Computed values

formula  space group  functional  average DOS within approximately ±0.2 eV of the Fermi level [states/eV per atom]  mean carrier speed at the Fermi energy [10⁵ m/s]  intraband plasma frequency ω_p (isotropic average) [eV]  ħω_p,ab [eV]  intraband plasma frequency ω_p (E ∥ c) [eV]  ρ × λ (directional average) [10⁻¹⁶ Ω m²]
trigonal Cu₂Rh  P3̄m1, no. 164  r2SCAN  0.822  3.766  6.795  7.010  6.345  7.044